With PET-OMAD-S (machine-learned potential), we obtain for WMo3N4 (P2/m) a bulk modulus of 352 GPa. With rigid-ion Morse (force field), we obtain for Zr$_{2}$GeO$_{6}$ (P$\bar{3}$m1) a bulk modulus of 290 GPa.